## elementary step *CO → *C + *O on Mo(110) in the presence of 7.1 preadsorbed CO per nm², 1.12 nm² cell
harmonic transition-state theory on optB88-vdW//rev-vdW-DF2 results
remark: the same calculation in rev-vdW-DF2 missed its lab check on clean surfaces' barriers; the barrier may be too high, as the path starts above the reactants' lowest state
log10 of the forward rate constant in s⁻¹ at 200 °C: -0.7
log10 of the forward rate constant in s⁻¹ at 300 °C: 1.5
log10 of the forward rate constant in s⁻¹ at 400 °C: 3.1

## the reaction Rh(acac)* → Rh* + acac* on Rh(211), acac: acetylacetonate
harmonic transition-state theory on r2SCAN+rVV10//rev-vdW-DF2 results
remark: the same calculation in rev-vdW-DF2 missed its lab check on barriers; the slab's lower magnetic state isn't used
log10 of the forward rate constant in s⁻¹ at 200 °C: 7.5
log10 of the forward rate constant in s⁻¹ at 300 °C: 8.5
log10 of the forward rate constant in s⁻¹ at 400 °C: 9.1
log10(k_rev/s⁻¹) at 300 °C, per site at unit coverages: 8.3

## Cl* + SiH4* → HCl* + SiH3* on Si-terminated C54-structured TiSi2(111)
harmonic transition-state theory on RPBE//rev-vdW-DF2 results
remark: a pose with a barely broken bond is lower
base-10 logarithm of the per-site forward rate constant in s⁻¹ at 200 °C and unit coverages: -1.7
base-10 logarithm of the per-site forward rate constant in s⁻¹ at 300 °C and unit coverages: 0.4
base-10 logarithm of the per-site forward rate constant in s⁻¹ at 400 °C and unit coverages: 1.9

## reaction RuO(dmbd)* → Ru(dmbd)* + O* on Ru(0001), dmbd: 2,3-dimethylbutadiene
harmonic transition-state theory on optB88-vdW//rev-vdW-DF2 results
remark: the same calculation in rev-vdW-DF2 missed its lab check on barriers
log10 of the forward rate constant in s⁻¹ at 200 °C: 11.2
log10 of the forward rate constant in s⁻¹ at 300 °C: 11.4
log10 of the forward rate constant in s⁻¹ at 400 °C: 11.5
log10(k_rev/s⁻¹) at 300 °C, per site at unit coverages: 6.4

## transfer of an acetylacetonate ligand from Ir(acac)(CO)* to the Ir(111) surface, leaving Ir(CO)*, acac: acetylacetonate
harmonic transition-state theory on rev-vdW-DF2 results
remark: this method missed its lab check on barriers; the saddle has no imaginary mode on a rigid slab
log10 of the forward rate constant in s⁻¹ at 200 °C: 4.7
log10 of the forward rate constant in s⁻¹ at 300 °C: 6.0
log10 of the forward rate constant in s⁻¹ at 400 °C: 7.0
log10(k_rev/s⁻¹) at 300 °C, per site at unit coverages: 9.9